Relaxed structures from a DFT study of Ir on Ta's site at the 1/2⟨111⟩ screw dislocation in Ta (Im-3m)

They can include metastable forms and reference structures, such as a clean host or a free molecule. Learned potentials proposed many of the starting structures, and made any amorphous part.

The defect in the dipole's cell (IrTa404), relaxed in PBEsol with the first 222 atoms held:
405
Lattice="20.1175 -20.9409 1.3583 20.1175 20.9409 -1.3583 0 0 8.5265" pbc="T T T"
Ta 20.804 17.443 -1.094
Ta 27.516 10.471 -0.531
Ta 15.443 8.143 -0.408
Ta 23.479 8.151 -0.363
Ta 15.443 12.799 -0.393
Ta 23.48 12.792 -0.355
Ta 19.456 10.471 -0.34
Ta 19.46 15.12 -0.248
Ta 34.257 3.521 -0.124
Ta 6.075 5.815 -0.018
Ta 19.476 19.778 -0.01
Ta 10.098 3.543 0.249
Ta 4.705 -1.177 0.336
Ta 36.921 -1.159 0.41
Ta 11.452 -3.509 0.509
Ta 14.115 5.815 0.529
Ta 26.17 8.152 0.489
Ta 14.104 10.471 0.475
Ta 26.17 12.791 0.496
Ta 11.443 -8.153 0.598
Ta 18.118 8.146 0.607
Ta 22.138 10.472 0.596
Ta 18.118 12.797 0.62
Ta 8.746 1.156 0.714
Ta 4.737 3.485 0.741
Ta 22.138 15.115 0.682
Ta 18.13 17.451 0.797
Ta 7.401 -5.836 0.891
Ta 14.124 1.143 0.868
Ta 32.905 5.837 1.008
Ta 8.749 5.826 1.104
Ta 18.167 -15.114 1.217
Ta 3.366 -3.504 1.169
Ta 7.351 -1.213 1.179
Ta 28.863 8.154 1.301
Ta 14.135 -12.79 1.402
Ta 14.135 -8.151 1.41
Ta 12.771 8.145 1.365
Ta 3.385 1.16 1.489
Ta 12.771 3.489 1.484
Ta 16.779 10.472 1.513
Ta 24.824 10.471 1.48
Ta 10.094 -10.47 1.628
Ta 10.095 -5.832 1.634
Ta 10.096 -1.192 1.639
Ta 35.601 1.178 1.563
Ta 16.785 5.818 1.579
Ta 20.797 8.15 1.568
Ta 20.796 12.794 1.581
Ta 16.786 15.125 1.607
Ta 24.825 15.109 1.56
Ta 20.804 17.443 1.748
Ta 20.829 -19.777 1.908
Ta 7.421 3.49 1.853
Ta 6.049 -3.521 2.023
Ta 16.822 -17.436 2.087
Ta 20.845 -15.119 2.147
Ta 12.84 -1.213 2.105
Ta 31.56 8.154 2.078
Ta 11.442 5.825 2.249
Ta 16.825 -12.791 2.253
Ta 2.035 -1.172 2.281
Ta 27.516 10.471 2.311
Ta 12.789 -10.47 2.43
Ta 12.789 -5.837 2.379
Ta 6.066 1.143 2.444
Ta 15.443 8.143 2.435
Ta 15.443 12.799 2.449
Ta 38.271 1.172 2.46
Ta 23.479 8.151 2.48
Ta 19.456 10.471 2.502
Ta 23.48 12.792 2.488
Ta 11.444 1.152 2.59
Ta 15.453 3.483 2.594
Ta 19.46 15.12 2.594
Ta 8.746 -8.153 2.663
Ta 34.257 3.521 2.718
Ta 8.739 -3.509 2.764
Ta 6.075 5.815 2.825
Ta 19.476 19.778 2.833
Ta 19.501 -17.442 2.993
Ta 23.519 -15.124 3.134
Ta 10.098 3.543 3.091
Ta 15.48 -15.108 3.181
Ta 4.705 -1.177 3.178
Ta 15.481 -10.47 3.261
Ta 36.921 -1.159 3.252
Ta 26.17 8.152 3.331
Ta 14.104 10.471 3.317
Ta 26.17 12.791 3.339
Ta 11.443 -8.153 3.44
Ta 11.452 -3.509 3.352
Ta 14.115 5.815 3.371
Ta 18.118 8.146 3.449
Ta 22.138 10.472 3.438
Ta 18.118 12.796 3.462
Ta 22.138 15.115 3.524
Ta 8.746 1.156 3.556
Ta 4.737 3.485 3.583
Ta 18.13 17.451 3.639
Ta 7.401 -5.836 3.733
Ta 14.124 1.143 3.71
Ta 32.905 5.837 3.85
Ta 22.175 -17.45 3.944
Ta 8.749 5.826 3.946
Ta 3.366 -3.504 4.011
Ta 7.351 -1.213 4.021
Ta 18.167 -15.114 4.059
Ta 28.863 8.154 4.143
Ta 14.135 -12.79 4.245
Ta 12.771 8.145 4.207
Ta 14.135 -8.151 4.252
Ta 3.385 1.16 4.331
Ta 12.771 3.489 4.326
Ta 24.824 10.471 4.322
Ta 35.601 1.178 4.405
Ta 16.785 5.818 4.422
Ta 20.797 8.15 4.41
Ta 16.779 10.472 4.355
Ta 20.796 12.794 4.423
Ta 16.786 15.125 4.449
Ta 24.825 15.109 4.402
Ta 10.094 -10.47 4.47
Ta 10.095 -5.832 4.476
Ta 10.096 -1.192 4.481
Ta 20.804 17.443 4.59
Ta 7.421 3.49 4.695
Ta 20.829 -19.777 4.751
Ta 16.822 -17.436 4.93
Ta 6.049 -3.521 4.865
Ta 12.84 -1.213 4.947
Ta 31.56 8.154 4.92
Ta 20.845 -15.119 4.989
Ta 16.824 -12.791 5.095
Ta 2.035 -1.172 5.123
Ta 11.441 5.825 5.091
Ta 12.789 -5.837 5.221
Ta 27.516 10.471 5.153
Ta 12.789 -10.47 5.272
Ta 6.066 1.143 5.286
Ta 38.271 1.172 5.302
Ta 15.443 8.143 5.277
Ta 23.479 8.151 5.322
Ta 19.456 10.471 5.344
Ta 15.443 12.799 5.292
Ta 23.48 12.792 5.33
Ta 11.444 1.152 5.432
Ta 15.453 3.483 5.436
Ta 19.46 15.12 5.436
Ta 8.746 -8.153 5.505
Ta 8.739 -3.509 5.606
Ta 34.257 3.521 5.56
Ta 6.075 5.815 5.667
Ta 19.476 19.778 5.675
Ta 19.501 -17.442 5.835
Ta 10.098 3.543 5.934
Ta 15.48 -15.108 6.023
Ta 23.519 -15.124 5.976
Ta 4.705 -1.177 6.02
Ta 15.481 -10.47 6.103
Ta 36.921 -1.159 6.094
Ta 11.452 -3.509 6.194
Ta 14.115 5.815 6.213
Ta 26.17 8.152 6.173
Ta 14.104 10.471 6.159
Ta 26.17 12.791 6.181
Ta 11.443 -8.153 6.282
Ta 18.118 8.146 6.291
Ta 22.138 10.472 6.28
Ta 18.118 12.796 6.304
Ta 8.746 1.156 6.398
Ta 4.736 3.485 6.425
Ta 22.138 15.115 6.365
Ta 18.13 17.451 6.481
Ta 7.401 -5.836 6.575
Ta 14.124 1.143 6.553
Ta 32.905 5.837 6.692
Ta 22.175 -17.45 6.786
Ta 8.749 5.826 6.788
Ta 18.167 -15.114 6.901
Ta 3.366 -3.504 6.854
Ta 7.351 -1.213 6.863
Ta 12.771 8.145 7.049
Ta 28.863 8.154 6.985
Ta 14.135 -12.79 7.087
Ta 14.135 -8.151 7.094
Ta 3.385 1.16 7.173
Ta 35.601 1.178 7.247
Ta 12.771 3.489 7.168
Ta 16.779 10.472 7.197
Ta 24.824 10.471 7.163
Ta 24.825 15.109 7.244
Ta 10.094 -10.47 7.313
Ta 10.095 -5.832 7.318
Ta 10.096 -1.192 7.323
Ta 16.785 5.818 7.263
Ta 20.797 8.15 7.252
Ta 20.796 12.794 7.264
Ta 16.786 15.125 7.291
Ta 7.421 3.49 7.536
Ta 20.829 -19.777 7.593
Ta 6.049 -3.521 7.707
Ta 16.822 -17.436 7.772
Ta 20.845 -15.119 7.831
Ta 12.839 -1.213 7.789
Ta 31.56 8.154 7.762
Ta 16.824 -12.791 7.938
Ta 11.442 5.825 7.933
Ta 2.035 -1.172 7.965
Ta 12.789 -10.47 8.114
Ta 12.789 -5.837 8.063
Ta 6.066 1.143 8.128
Ta 38.271 1.173 8.144
Ta 8.746 -8.153 8.347
Ta 11.444 1.152 8.274
Ta 15.453 3.483 8.277
Ta 8.739 -3.509 8.448
Ta 19.501 -17.442 8.678
Ta 23.519 -15.124 8.819
Ta 15.48 -15.108 8.865
Ta 15.481 -10.47 8.946
Ta 22.175 -17.45 9.629
Ta 11.429 10.474 -0.603
Ta 19.46 5.821 -0.274
Ta 23.484 3.499 -0.213
Ta 19.483 1.159 -0.063
Ta 15.489 -1.179 0.119
Ta 30.204 1.191 0.263
Ta 30.209 5.831 0.267
Ta 10.093 8.148 0.263
Ta 27.496 -3.488 0.392
Ta 27.527 -8.132 0.529
Ta 26.164 3.511 0.648
Ta 32.952 1.213 0.719
Ta 22.139 5.824 0.662
Ta 31.549 -5.823 0.787
Ta 18.132 3.488 0.756
Ta 22.157 1.161 0.876
Ta 18.162 -1.175 1.028
Ta 26.18 -1.146 1.046
Ta 18.175 -5.823 1.242
Ta 22.173 -3.489 1.159
Ta 35.568 -3.484 1.157
Ta 31.555 -1.156 1.183
Ta 22.188 -12.793 1.277
Ta 18.17 -10.47 1.302
Ta 22.195 -8.132 1.282
Ta 14.143 -3.52 1.26
Ta 26.2 -10.462 1.423
Ta 26.195 -5.822 1.371
Ta 28.852 3.509 1.397
Ta 12.768 12.799 1.376
Ta 24.823 5.83 1.545
Ta 30.204 -8.141 1.632
Ta 30.194 -3.541 1.627
Ta 20.806 3.494 1.713
Ta 16.807 1.156 1.829
Ta 24.82 1.163 1.788
Ta 34.229 -5.814 1.911
Ta 20.844 -1.17 1.968
Ta 31.566 3.508 1.979
Ta 16.825 -3.506 2.123
Ta 24.848 -3.484 2.121
Ta 28.848 -1.157 2.148
Ta 20.852 -10.465 2.236
Ta 20.857 -5.815 2.173
Ta 11.431 10.471 2.24
Ta 24.862 -12.795 2.29
Ta 16.829 -8.149 2.261
Ta 24.86 -8.131 2.302
Ta 34.238 -1.142 2.295
Ta 27.516 5.836 2.367
Ta 28.875 -10.47 2.502
Ta 28.854 -5.82 2.482
Ta 23.483 3.503 2.626
Ta 19.46 5.821 2.567
Ta 27.466 1.214 2.659
Ta 19.479 1.162 2.778
Ta 32.88 -3.489 2.88
Ta 23.513 -1.171 2.915
Ta 19.501 -3.499 3.044
Ta 15.486 -1.178 2.962
Ta 30.206 1.189 3.104
Ta 30.21 5.833 3.11
Ta 10.093 8.148 3.105
Ta 19.51 -12.791 3.159
Ta 23.528 -10.466 3.223
Ta 19.512 -8.145 3.169
Ta 15.484 -5.833 3.199
Ta 23.527 -5.804 3.156
Ta 27.519 -3.487 3.243
Ta 27.534 -12.796 3.362
Ta 27.534 -8.146 3.377
Ta 26.163 3.515 3.491
Ta 22.138 5.828 3.504
Ta 31.551 -5.825 3.628
Ta 32.952 1.212 3.561
Ta 18.129 3.49 3.598
Ta 22.15 1.173 3.718
Ta 18.159 -1.173 3.872
Ta 26.176 -1.158 3.885
Ta 22.191 -3.489 3.993
Ta 35.569 -3.485 3.998
Ta 31.555 -1.157 4.025
Ta 22.188 -12.794 4.119
Ta 18.168 -10.47 4.144
Ta 22.187 -8.145 4.123
Ta 18.172 -5.826 4.086
Ta 14.143 -3.52 4.102
Ta 26.185 -5.798 4.209
Ta 28.852 3.506 4.24
Ta 12.768 12.798 4.219
Ta 26.2 -10.466 4.266
Ta 24.824 5.829 4.389
Ta 30.208 -8.143 4.476
Ta 30.211 -3.544 4.467
Ta 24.821 1.168 4.633
Ta 20.803 3.498 4.552
Ta 16.807 1.156 4.673
Ta 34.229 -5.815 4.754
Ta 20.838 -1.171 4.813
Ta 31.567 3.507 4.821
Ta 20.857 -5.814 5.018
Ta 16.829 -3.507 4.965
Ta 24.85 -3.485 5.016
Ta 28.851 -1.162 4.996
Ta 24.863 -12.795 5.134
Ta 20.85 -10.469 5.077
Ta 16.829 -8.148 5.104
Ta 24.864 -8.127 5.146
Ta 34.239 -1.142 5.137
Ta 11.428 10.473 5.082
Ta 27.516 5.835 5.21
Ta 28.872 -10.466 5.341
Ta 28.851 -5.817 5.328
Ta 19.461 5.82 5.411
Ta 27.461 1.2 5.499
Ta 23.483 3.499 5.47
Ta 19.483 1.159 5.621
Ta 32.883 -3.49 5.723
Ta 15.488 -1.179 5.804
Ta 23.497 -1.151 5.753
Ta 19.518 -3.499 5.884
Ta 30.207 1.188 5.947
Ta 10.093 8.148 5.947
Ta 19.51 -12.79 6.001
Ta 19.515 -8.145 6.013
Ta 15.484 -5.831 6.042
Ta 23.519 -5.821 5.988
Ta 30.21 5.832 5.951
Ta 23.527 -10.462 6.067
Ta 27.53 -3.489 6.083
Ta 27.534 -12.793 6.204
Ta 27.528 -8.133 6.219
Ta 26.164 3.512 6.332
Ta 22.14 5.824 6.347
Ta 32.953 1.211 6.403
Ta 18.131 3.488 6.441
Ta 31.548 -5.822 6.472
Ta 22.158 1.159 6.566
Ta 18.162 -1.175 6.714
Ta 26.165 -1.176 6.736
Ta 22.216 -3.496 6.844
Ta 35.567 -3.485 6.84
Ta 18.174 -5.825 6.925
Ta 14.143 -3.52 6.944
Ta 31.555 -1.16 6.867
Ta 22.189 -12.792 6.962
Ta 18.169 -10.469 6.987
Ta 22.194 -8.133 6.973
Ta 26.171 -5.776 7.05
Ta 26.2 -10.461 7.107
Ta 28.85 3.503 7.083
Ta 12.767 12.799 7.061
Ta 24.824 5.828 7.23
Ta 30.205 -8.141 7.316
Ta 30.192 -3.541 7.315
Ta 20.807 3.494 7.395
Ta 16.808 1.155 7.515
Ta 24.825 1.153 7.476
Ta 34.227 -5.815 7.597
Ta 20.851 -1.177 7.655
Ta 31.565 3.507 7.663
Ta 16.83 -3.508 7.808
Ir 24.845 -3.489 7.832
Ta 28.843 -1.164 7.835
Ta 20.852 -10.464 7.919
Ta 16.83 -8.148 7.946
Ta 20.862 -5.813 7.859
Ta 24.863 -12.793 7.975
Ta 24.862 -8.119 7.987
Ta 34.237 -1.143 7.98
Ta 27.515 5.834 8.051
Ta 28.873 -10.465 8.185
Ta 28.845 -5.81 8.166
Ta 27.46 1.197 8.338
Ta 32.877 -3.49 8.564
Ta 23.527 -1.196 8.601
Ta 19.517 -3.499 8.72
Ta 19.51 -12.791 8.844
Ta 23.534 -5.782 8.832
Ta 23.527 -10.462 8.908
Ta 19.513 -8.145 8.856
Ta 15.485 -5.832 8.884
Ta 27.533 -12.793 9.046

The defect in the dipole's cell (IrTa404), relaxed in PBEsol with the first 222 atoms held:
405
Lattice="20.1175 -20.9409 1.3583 20.1175 20.9409 -1.3583 0 0 8.5265" pbc="T T T"
Ta 20.804 17.443 -1.094
Ta 27.516 10.471 -0.531
Ta 23.479 8.151 -0.363
Ta 23.48 12.792 -0.355
Ta 19.458 5.823 -0.274
Ta 19.456 10.471 -0.34
Ta 19.476 1.164 -0.065
Ta 19.476 19.778 -0.01
Ta 15.485 -1.178 0.117
Ta 10.098 3.543 0.249
Ta 4.705 -1.177 0.336
Ta 30.211 5.833 0.265
Ta 11.452 -3.509 0.509
Ta 26.17 8.152 0.489
Ta 26.17 12.791 0.496
Ta 11.443 -8.153 0.598
Ta 18.118 8.146 0.607
Ta 22.138 10.472 0.596
Ta 8.746 1.156 0.714
Ta 4.737 3.485 0.741
Ta 22.137 5.828 0.661
Ta 22.138 15.115 0.682
Ta 18.129 3.491 0.756
Ta 7.401 -5.836 0.891
Ta 14.124 1.143 0.868
Ta 18.154 -1.172 1.024
Ta 32.905 5.837 1.008
Ta 18.167 -15.114 1.217
Ta 3.366 -3.504 1.169
Ta 7.351 -1.213 1.179
Ta 18.167 -10.471 1.303
Ta 14.141 -3.52 1.258
Ta 28.863 8.154 1.301
Ta 14.135 -12.79 1.402
Ta 14.135 -8.151 1.41
Ta 3.385 1.16 1.489
Ta 12.771 3.489 1.484
Ta 24.823 5.833 1.543
Ta 24.824 10.471 1.48
Ta 10.094 -10.47 1.628
Ta 10.095 -5.832 1.634
Ta 10.096 -1.192 1.639
Ta 16.785 5.818 1.579
Ta 20.797 8.15 1.568
Ta 20.796 12.794 1.581
Ta 24.825 15.109 1.56
Ta 20.803 3.499 1.711
Ta 20.804 17.443 1.748
Ta 16.803 1.158 1.829
Ta 20.829 -19.777 1.908
Ta 7.421 3.49 1.853
Ta 6.049 -3.521 2.023
Ta 16.822 -17.436 2.087
Ta 20.845 -15.119 2.147
Ta 16.823 -3.507 2.117
Ta 12.84 -1.213 2.105
Ta 31.56 8.154 2.078
Ta 16.825 -12.791 2.253
Ta 16.826 -8.151 2.261
Ta 2.035 -1.172 2.281
Ta 27.516 10.471 2.311
Ta 12.789 -10.47 2.43
Ta 12.789 -5.837 2.379
Ta 6.066 1.143 2.444
Ta 27.517 5.838 2.362
Ta 38.271 1.172 2.46
Ta 23.479 8.151 2.48
Ta 19.456 10.471 2.502
Ta 23.48 12.792 2.488
Ta 11.444 1.152 2.59
Ta 15.453 3.483 2.594
Ta 19.458 5.823 2.568
Ta 8.746 -8.153 2.663
Ta 8.739 -3.509 2.764
Ta 19.476 1.164 2.777
Ta 19.476 19.778 2.833
Ta 19.501 -17.442 2.993
Ta 15.485 -1.178 2.959
Ta 10.098 3.543 3.091
Ta 30.211 5.833 3.107
Ta 15.48 -15.108 3.181
Ta 19.509 -12.793 3.16
Ta 15.482 -5.833 3.197
Ta 4.705 -1.177 3.178
Ta 15.481 -10.47 3.261
Ta 26.17 8.152 3.331
Ta 26.17 12.791 3.339
Ta 11.443 -8.153 3.44
Ta 11.452 -3.509 3.352
Ta 18.118 8.146 3.449
Ta 22.138 10.472 3.438
Ta 22.137 5.828 3.503
Ta 22.138 15.115 3.524
Ta 8.746 1.156 3.556
Ta 4.737 3.485 3.583
Ta 18.129 3.491 3.598
Ta 7.401 -5.836 3.733
Ta 14.124 1.143 3.71
Ta 32.905 5.837 3.85
Ta 22.175 -17.45 3.944
Ta 18.154 -1.172 3.866
Ta 3.366 -3.504 4.011
Ta 7.351 -1.213 4.021
Ta 18.167 -15.114 4.059
Ta 18.167 -10.471 4.145
Ta 14.141 -3.52 4.1
Ta 28.863 8.154 4.143
Ta 14.135 -12.79 4.245
Ta 14.135 -8.151 4.252
Ta 3.385 1.16 4.331
Ta 12.771 3.489 4.326
Ta 24.824 10.471 4.322
Ta 16.785 5.818 4.422
Ta 24.823 5.833 4.386
Ta 20.797 8.15 4.41
Ta 20.796 12.794 4.423
Ta 24.825 15.109 4.402
Ta 10.094 -10.47 4.47
Ta 10.095 -5.832 4.476
Ta 10.096 -1.192 4.481
Ta 20.803 3.499 4.553
Ta 20.804 17.443 4.59
Ta 16.803 1.158 4.671
Ta 7.421 3.49 4.695
Ta 20.829 -19.777 4.751
Ta 16.822 -17.436 4.93
Ta 6.049 -3.521 4.865
Ta 12.84 -1.213 4.947
Ta 31.56 8.154 4.92
Ta 20.845 -15.119 4.989
Ta 16.823 -3.507 4.959
Ta 16.824 -12.791 5.095
Ta 16.826 -8.151 5.103
Ta 2.035 -1.172 5.123
Ta 12.789 -5.837 5.221
Ta 27.517 5.837 5.204
Ta 27.516 10.471 5.153
Ta 12.789 -10.47 5.272
Ta 6.066 1.143 5.286
Ta 38.271 1.172 5.302
Ta 23.479 8.151 5.322
Ta 19.456 10.471 5.344
Ta 23.48 12.792 5.33
Ta 11.444 1.152 5.432
Ta 15.453 3.483 5.436
Ta 19.458 5.823 5.41
Ta 8.746 -8.153 5.505
Ta 8.739 -3.509 5.606
Ta 19.476 1.164 5.619
Ta 19.476 19.778 5.675
Ta 19.501 -17.442 5.835
Ta 15.485 -1.178 5.801
Ta 10.098 3.543 5.934
Ta 30.211 5.833 5.949
Ta 15.48 -15.108 6.023
Ta 19.509 -12.793 6.002
Ta 15.482 -5.833 6.039
Ta 4.705 -1.177 6.02
Ta 15.481 -10.47 6.103
Ta 11.452 -3.509 6.194
Ta 26.17 8.152 6.173
Ta 26.17 12.791 6.181
Ta 11.443 -8.153 6.282
Ta 22.137 5.828 6.345
Ta 18.118 8.146 6.291
Ta 22.138 10.472 6.28
Ta 8.746 1.156 6.398
Ta 4.736 3.485 6.425
Ta 18.129 3.491 6.441
Ta 22.138 15.115 6.365
Ta 7.401 -5.836 6.575
Ta 14.124 1.143 6.553
Ta 18.154 -1.172 6.708
Ta 32.905 5.837 6.692
Ta 22.175 -17.45 6.786
Ta 18.167 -15.114 6.901
Ta 3.366 -3.504 6.854
Ta 14.141 -3.52 6.942
Ta 7.351 -1.213 6.863
Ta 18.167 -10.471 6.987
Ta 28.863 8.154 6.985
Ta 14.135 -12.79 7.087
Ta 14.135 -8.151 7.094
Ta 3.385 1.16 7.173
Ta 12.771 3.489 7.168
Ta 24.823 5.833 7.227
Ta 24.824 10.471 7.163
Ta 24.825 15.109 7.244
Ta 10.094 -10.47 7.313
Ta 10.095 -5.832 7.318
Ta 10.096 -1.192 7.323
Ta 16.785 5.818 7.263
Ta 20.797 8.15 7.252
Ta 20.796 12.794 7.264
Ta 20.803 3.499 7.395
Ta 16.803 1.158 7.513
Ta 7.421 3.49 7.536
Ta 20.829 -19.777 7.593
Ta 6.049 -3.521 7.707
Ta 16.822 -17.436 7.772
Ta 20.845 -15.119 7.831
Ta 16.823 -3.507 7.802
Ta 12.839 -1.213 7.789
Ta 31.56 8.154 7.762
Ta 16.824 -12.791 7.938
Ta 16.826 -8.151 7.946
Ta 2.035 -1.172 7.965
Ta 27.517 5.838 8.046
Ta 12.789 -10.47 8.114
Ta 12.789 -5.837 8.063
Ta 6.066 1.143 8.128
Ta 38.271 1.173 8.144
Ta 8.746 -8.153 8.347
Ta 11.444 1.152 8.274
Ta 15.453 3.483 8.277
Ta 8.739 -3.509 8.448
Ta 19.501 -17.442 8.678
Ta 19.508 -12.793 8.845
Ta 15.48 -15.108 8.865
Ta 15.481 -10.47 8.946
Ta 15.482 -5.833 8.882
Ta 22.175 -17.45 9.629
Ta 11.424 10.482 -0.602
Ta 15.442 8.145 -0.408
Ta 15.438 12.8 -0.396
Ta 19.458 15.12 -0.251
Ta 23.483 3.506 -0.218
Ta 34.256 3.52 -0.125
Ta 6.076 5.818 -0.018
Ta 23.511 -1.162 0.075
Ta 30.207 1.189 0.267
Ta 10.093 8.154 0.265
Ta 27.547 -3.537 0.419
Ta 36.917 -1.16 0.405
Ta 27.547 -8.116 0.53
Ta 14.114 5.817 0.529
Ta 14.099 10.474 0.475
Ta 26.166 3.517 0.64
Ta 18.117 12.797 0.618
Ta 32.953 1.21 0.722
Ta 31.529 -5.832 0.779
Ta 18.128 17.451 0.793
Ta 22.155 1.17 0.877
Ta 26.191 -1.157 1.043
Ta 22.184 -3.492 1.148
Ta 35.563 -3.487 1.148
Ta 8.749 5.829 1.103
Ta 18.171 -5.827 1.24
Ta 31.551 -1.175 1.151
Ta 22.19 -12.795 1.278
Ta 22.194 -8.141 1.296
Ta 26.206 -10.46 1.42
Ta 26.189 -5.818 1.384
Ta 28.853 3.509 1.389
Ta 12.77 8.145 1.368
Ta 12.762 12.802 1.374
Ta 16.777 10.474 1.512
Ta 30.213 -8.152 1.639
Ta 35.599 1.176 1.56
Ta 16.781 15.125 1.6
Ta 30.206 -3.536 1.653
Ta 24.825 1.175 1.783
Ta 34.22 -5.815 1.903
Ta 20.833 -1.165 1.965
Ta 31.565 3.507 1.978
Ta 20.852 -10.469 2.239
Ta 20.848 -5.821 2.179
Ta 24.866 -3.49 2.154
Ta 28.86 -1.173 2.195
Ta 11.441 5.826 2.25
Ta 11.431 10.47 2.246
Ta 24.865 -12.795 2.291
Ta 24.872 -8.137 2.308
Ta 34.231 -1.147 2.284
Ta 15.443 8.144 2.434
Ta 15.439 12.8 2.444
Ta 28.873 -10.457 2.499
Ta 28.862 -5.826 2.459
Ta 27.466 1.212 2.634
Ta 23.483 3.506 2.623
Ta 19.458 15.12 2.591
Ta 34.256 3.52 2.718
Ta 6.076 5.816 2.824
Ta 32.877 -3.499 2.876
Ta 23.507 -1.16 2.915
Ta 19.504 -3.498 3.033
Ta 23.521 -15.123 3.133
Ta 30.206 1.193 3.111
Ta 10.093 8.149 3.107
Ta 23.529 -10.468 3.227
Ta 19.51 -8.149 3.175
Ta 23.519 -5.817 3.177
Ta 36.918 -1.16 3.248
Ta 27.539 -3.507 3.262
Ta 14.102 10.473 3.319
Ta 27.536 -12.792 3.361
Ta 27.541 -8.131 3.374
Ta 14.114 5.816 3.372
Ta 26.165 3.522 3.482
Ta 18.117 12.797 3.46
Ta 31.543 -5.825 3.632
Ta 32.954 1.214 3.564
Ta 18.129 17.452 3.635
Ta 22.152 1.172 3.719
Ta 26.186 -1.144 3.884
Ta 8.749 5.829 3.947
Ta 22.182 -3.49 3.991
Ta 35.565 -3.484 3.99
Ta 31.551 -1.164 3.998
Ta 22.188 -12.795 4.121
Ta 22.193 -8.143 4.139
Ta 18.17 -5.827 4.082
Ta 26.205 -5.814 4.218
Ta 28.854 3.51 4.232
Ta 12.769 8.149 4.209
Ta 12.761 12.803 4.222
Ta 26.2 -10.47 4.262
Ta 35.601 1.178 4.403
Ta 16.777 10.472 4.354
Ta 16.784 15.125 4.442
Ta 30.206 -8.132 4.48
Ta 30.2 -3.551 4.495
Ta 24.822 1.179 4.623
Ta 34.232 -5.814 4.743
Ta 20.833 -1.165 4.809
Ta 31.567 3.508 4.821
Ta 20.852 -5.821 5.021
Ta 24.86 -3.49 4.998
Ta 28.868 -1.169 5.039
Ta 24.864 -12.798 5.131
Ta 20.852 -10.468 5.082
Ta 34.233 -1.147 5.127
Ta 11.44 5.828 5.092
Ta 11.426 10.481 5.087
Ta 24.872 -8.135 5.154
Ta 28.877 -10.456 5.344
Ta 15.442 8.144 5.277
Ta 15.438 12.802 5.288
Ta 28.867 -5.829 5.36
Ta 19.457 15.12 5.434
Ta 27.466 1.21 5.475
Ta 23.483 3.505 5.467
Ta 34.256 3.519 5.561
Ta 32.874 -3.498 5.719
Ta 6.077 5.818 5.667
Ta 23.511 -1.161 5.759
Ta 19.505 -3.498 5.875
Ta 10.093 8.154 5.949
Ta 23.521 -15.122 5.976
Ta 19.511 -8.148 6.017
Ta 23.533 -5.816 6.016
Ta 30.205 1.192 5.953
Ta 23.533 -10.467 6.07
Ta 27.533 -3.488 6.1
Ta 36.918 -1.16 6.09
Ta 27.536 -12.788 6.203
Ta 27.535 -8.149 6.215
Ta 14.113 5.816 6.214
Ta 14.101 10.474 6.159
Ta 26.166 3.519 6.325
Ta 18.115 12.797 6.302
Ta 32.95 1.209 6.406
Ta 31.557 -5.829 6.467
Ta 18.127 17.451 6.478
Ta 22.153 1.17 6.562
Ta 26.195 -1.155 6.731
Ta 22.185 -3.492 6.833
Ta 35.562 -3.486 6.833
Ta 31.547 -1.174 6.835
Ta 8.749 5.83 6.788
Ta 18.17 -5.827 6.924
Ta 22.189 -12.793 6.963
Ta 22.193 -8.143 6.979
Ta 26.207 -10.458 7.11
Ta 26.227 -5.82 7.074
Ta 28.853 3.507 7.075
Ta 12.769 8.149 7.052
Ta 12.758 12.805 7.06
Ta 35.599 1.176 7.246
Ta 16.776 10.473 7.196
Ta 30.199 -8.114 7.324
Ta 30.201 -3.584 7.344
Ta 16.779 15.125 7.283
Ta 24.824 1.174 7.467
Ta 34.216 -5.815 7.59
Ta 20.834 -1.166 7.651
Ta 31.565 3.506 7.663
Ta 24.873 -3.497 7.84
Ta 20.852 -10.469 7.924
Ta 20.854 -5.822 7.864
Ta 28.875 -1.192 7.887
Ta 11.439 5.828 7.934
Ta 24.865 -12.794 7.974
Ta 24.876 -8.134 7.995
Ta 34.232 -1.148 7.967
Ta 28.875 -10.449 8.185
Ir 28.865 -5.841 8.176
Ta 27.47 1.201 8.319
Ta 32.869 -3.504 8.561
Ta 19.506 -3.499 8.717
Ta 23.521 -15.123 8.819
Ta 23.53 -10.468 8.913
Ta 19.512 -8.149 8.859
Ta 23.534 -5.817 8.855
Ta 27.536 -12.789 9.045
